First-principles data

gas-phase dissociative electron attachment e⁻ + MoCp2 → MoCp + Cp⁻ / ωB97M-V//ωB97X-D3(BJ) (remark: not checked against measurements) / thermodynamic threshold energy at 0 K: 3.65 eV
process GeS₂(g) + e⁻ → GeS(g) + S⁺(g) + 2e⁻ / B2GP-PLYP-D3(BJ)//ωB97X-D3(BJ) (remark: not checked against measurements) / thermodynamic threshold energy at 0 K: 12.94 eV
bare Ag(111), ordered monolayer of the thiol C12H10S (R-SH → RS* + ½ H2, R = biphenyl-4-yl), 3.97 molecules per nm², 2 per cell / r2SCAN+rVV10 on rev-vdW-DF2 geometries (remark: not checked against measurements) / work function of the bare surface: 4.55 eV
Pca2_1 HfO₂:Ta with 12.5% Ta and 3.12% charge-compensating vacancies, both on the cation sublattice, fully relaxed, one Hf₂₇Ta₄O₆₄ SQS, uniform shift-across (SA) switching path through Pbcm, O passing through the cation planes / DFT-LDA (remark: the same calculation in r2SCAN+rVV10 missed its lab check; real films switch at far lower fields) / intrinsic coercive field from the maximum slope of the switching path, forward: 21.6 MV/cm / intrinsic switching field from the maximum slope of the energy path, backward: 22.6 MV/cm